Formula, Space group, Method, Result
NiRu4Ir4, "I4/mmm, No. 139", r²SCAN, electric field gradient (EFG) Vzz at iridium nuclei 4.31 ×10²¹ V/m²; quadrupole asymmetry parameter for iridium 0.25; magnitude of the Ir quadrupole coupling constant 85.1 MHz; maximum iridium nuclear quadrupole resonance (NQR) frequency 43.0 MHz
Sr8NiZn2, "C2/m, No. 12", r²SCAN+rVV10, electric field gradient (EFG) Vzz at nickel nuclei -1.72 ×10²¹ V/m²; quadrupole asymmetry parameter for nickel 0.03; magnitude of the Ni quadrupole coupling constant 6.75 MHz; maximum nickel nuclear quadrupole resonance (NQR) frequency 3.37 MHz; electric field gradient (EFG) Vzz at zinc nuclei -3.46 ×10²¹ V/m²; quadrupole asymmetry parameter for zinc 0.71
Sc4PtAl3, "P4/mmm, No. 123", r²SCAN, electric field gradient (EFG) Vzz at platinum nuclei -13.4 ×10²¹ V/m²; quadrupole asymmetry parameter for platinum 0.00
Ba12Pt2Au5, C2/m, r²SCAN, electric field gradient (EFG) Vzz at platinum nuclei 5.00 ×10²¹ V/m²; quadrupole asymmetry parameter for platinum 0.26
Ru3Rh6Pt2, "P-1, No. 2", r²SCAN, electric field gradient (EFG) Vzz at platinum nuclei -0.99 ×10²¹ V/m²; quadrupole asymmetry parameter for platinum 0.93
AgHg2InSe4, "I-42m, No. 121", r²SCAN+rVV10, electric field gradient (EFG) Vzz at mercury nuclei -0.41 ×10²¹ V/m²; quadrupole asymmetry parameter for mercury 0.00; magnitude of the Hg quadrupole coupling constant 3.83 MHz; maximum mercury nuclear quadrupole resonance (NQR) frequency 1.91 MHz
Ti8PtSn2, C2/m, r²SCAN, electric field gradient (EFG) Vzz at platinum nuclei 34.4 ×10²¹ V/m²; quadrupole asymmetry parameter for platinum 0.04
K2HgSe2, "C2/m, No. 12", r²SCAN+rVV10, electric field gradient (EFG) Vzz at mercury nuclei -72.8 ×10²¹ V/m²; quadrupole asymmetry parameter for mercury 0.04